Simulation summary

| formula | symmetry | functional | result |
|---|---|---|---|
| Rb₂Zn₃GeP₄ | No. 21 | the study of doping limits (r2SCAN+rVV10, against HSE06's band edges) | n-type doping limit below the conduction-band bottom 0.12 eV; p-type doping limit above the valence-band top -0.01 eV |
| La2Sn2O7 | Fd-3m | the study of doping limits (r2SCAN, against HSE06's band edges) | n-type doping limit below the conduction-band bottom 0.11 eV; p-type doping limit above the valence-band top 0.99 eV; lower doping limit 0.11 eV |
| CsCuO | No. 139 | the study of doping limits (r2SCAN, against HSE06's band edges) | n-type doping limit below the conduction-band bottom -0.18 eV; p-type doping limit above the valence-band top -0.74 eV |
| YInTe₂ | No. 166 | the study of doping limits (r2SCAN+rVV10, against HSE06's band edges) | n-type doping limit below the conduction-band bottom 0.73 eV; p-type doping limit above the valence-band top -0.92 eV; higher doping limit 0.73 eV |
| CsLiZn3O4 | Cm | the study of doping limits (r2SCAN, against HSE06's band edges) | n-type doping limit below the conduction-band bottom 0.45 eV; p-type doping limit above the valence-band top 1.36 eV |
| PbYCuS₃ | No. 62 | the study of doping limits (r2SCAN, against HSE06's band edges) | n-type doping limit below the conduction-band bottom 1.16 eV |
| Ag2In2GeSe6 | Cc | the study of doping limits (r2SCAN, against HSE06's band edges) | n-type doping limit below the conduction-band bottom -0.01 eV |
| yttrium indium oxide | No. 148 | the study of doping limits (r2SCAN, against HSE06's band edges) | n-type doping limit below the conduction-band bottom 0.21 eV; p-type doping limit above the valence-band top 0.93 eV |
| Cu₂CdSiTe₂S₂ | No. 42 | the study of doping limits (r2SCAN, against HSE06's band edges) | n-type doping limit below the conduction-band bottom 0.65 eV |
| Mg₄Te₃S | No. 31 | the study of doping limits (r2SCAN+rVV10, against HSE06's band edges) | n-type doping limit below the conduction-band bottom -0.17 eV |
| silver gallium telluride | No. 122 | the study of doping limits (r2SCAN, against HSE06's band edges) | n-type doping limit below the conduction-band bottom 0.319 eV; p-type doping limit above the valence-band top -0.31 eV |
| kesterite Ag₂ZnGeSe₄ | - | the study of doping limits (r2SCAN+rVV10, against HSE06's band edges) | n-type doping limit below the conduction-band bottom 0.38 eV; p-type doping limit above the valence-band top 0.13 eV |